Q: What does r²SCAN on HSE06 geometries give for substitutional Cr on the Ti site (Cr_Ti) in rutile O₂Ti (P4₂/mnm) (charge +1, spin 1/2, about C1 symmetry, nucleus: Ti with 6 O at 1.90 to 2.01 Å, 2.94 Å from the atom with the most spin) (remark: not checked against measurements)?
A: The ⁴⁷Ti QCC is -24.4 MHz.

Q: What does HSE06 give for Ni on Ti's site in tetragonal SrTiO3 (I4/mcm) (charge -2, spin 1, about C4h symmetry, nucleus: Ti with 6 O at 1.82 to 2.05 Å, 3.85 Å from the atom with the most spin, mean of 6 alike) (remark: not checked against measurements; some of the distortion may be the host's own)?
A: The ⁴⁷Ti QCC is -16.1 MHz and the EFG asymmetry parameter η is 0.02.